With r2SCAN+rVV10, we obtain for monoclinic Mg(BF4)F (space group C2/c) an atomic volume of 11.2 A^3/atom. With PBEsol, from the optical spectrum, we obtain for Th4SbTe3 (space group Pm-3m) (wavelength: 800, thickness: 10) a free-carrier plasma frequency ωp of 4.90 eV. With r2SCAN+rVV10, we obtain for rhombohedral LiVMo3O12 (space group R3) a density of 4.52 g cm⁻³ and a cohesive energy of 5.65 eV atom⁻¹. With r2SCAN+rVV10, we obtain for rhombohedral Mg2P2Se6 (space group R-3) a computed Kane energy at the minimum direct band gap of 0.00 eV. Calculations on trigonal LuAlTeO6 (space group P312) (temperature: 300) with Boltzmann equation in PET-MAD, on a structure that the potential relaxed and DFT didn't yield a direction-averaged lattice thermal conductivity at 300 K from the phonon BTE with a machine-learning interatomic potential of 11.46 W/(m·K), a lattice thermal conductivity (LTC) along the highest-LTC direction, MLFF-based BTE, 300 K of 11.81 W/(m·K), a lowest principal lattice thermal conductivity (LTC) at 300 K from a phonon BTE calculation with a machine learning potential (MLP) of 10.75 W/(m·K), a ratio of κL along the most conductive direction to that along the least conductive at 300 K (Boltzmann transport, ML interatomic potential) of 1.10, a mean phonon thermal conductivity κph at 300 K for isotopically pure material (Boltzmann transport, machine-learned force field) of 11.55 W/(m·K) and an average fractional linewidth Γ/ω at T = 300 K from the phonon BTE with an ML potential of 0.9 %. With r2SCAN, we obtain for β-LiGaO2 an electron density-of-states effective mass of 0.42 mₑ, a smallest principal value of the conduction-band effective mass tensor of 0.41 mₑ, a maximum directional electron effective mass of 0.45 mₑ, a CB to CB+1 separation ΔE at the CBM k-point of 3.42 eV, a hole DOS mass of 2.44 mₑ and a minimum eigenvalue of the hole effective-mass tensor of 0.94 mₑ. With r2SCAN, we obtain for orthorhombic Pd2PtH2 (space group Imm2) an atomic volume of 10.5 A^3/atom. With rev-vdW-DF2, we obtain for trigonal InPbPSe (space group P3m1) a density of 6.06 g cm⁻³ and a formation energy ΔEcp relative to the most competing phases of 170 meV per atom. Calculations on hexagonal Li4(BH4)I3 (space group P6_3mc) with r2SCAN yield an atomic volume of 20.5 A^3/atom. With r2SCAN+D4, we obtain for monoclinic LaO(IO3) (space group Cc) a computed lowest direct bandgap of 2.82 eV. Calculations on monoclinic CeHfO4 (space group P2_1) with HSE06 yield a computed lowest direct bandgap of 3.54 eV. With HSE06, we obtain for tetragonal KVWO6 (space group P4_1) a computed lowest direct bandgap of 3.96 eV. With r2SCAN, we obtain for orthorhombic W2O3(BO3)2 (space group Pba2) a computed E_gap of 2.87 eV. With r2SCAN, we obtain for cubic perovskite NaTaO3 (remark: without LO-TO splitting) a highest Γ-point phonon frequency of 588 1/cm. Calculations on rhombohedral KN3 (space group R-3m) with PBE yield a ΔEf of -0.13 eV atom⁻¹. In the lab, KN3 (I4/mcm) shows a formation enthalpy of -1.4 kJ/mol (298 K). With r2SCAN, we obtain for monoclinic Ca3C3S (space group P2_1) a net spin moment of 0.00 μB/atom.